Crystal  Symmetry  Theory  Remark  Highest Γ-point phonon frequency [cm^-1]  experimental value
cubic TiZn7  Fm-3m  PET-OMAD-S (machine-learned potential)  without LO-TO splitting  261  -
orthorhombic Nb2ReS8W  Pmm2  rVV10  without LO-TO splitting  398  -
MgCd3Zn6S10  Pm  PET-MAD-S 1.6+D3(BJ) (machine-learned potential)  without LO-TO splitting  394  -
MoRh5  Cmmm  SevenNet-l3i5 (machine-learned potential)  without LO-TO splitting  199  -
cubic O2Zr  -  DFT (PBEsol)  without LO-TO splitting  566  O2Zr (monoclinic, P21/c): highest zone-centre phonon 757 cm⁻¹ (highest Raman-active mode, Raman spectroscopy)
orthorhombic CuHg7  Cmmm  PET-MAD-S 1.6 (machine-learned potential)  without LO-TO splitting  131  -
orthorhombic As4SiSnZn2  Ama2  SevenNet-0 (machine-learned potential)  without LO-TO splitting  321  -
orthorhombic Ga5InP6  Pmm2  PET-OMat-S (machine-learned potential)  without LO-TO splitting  370  -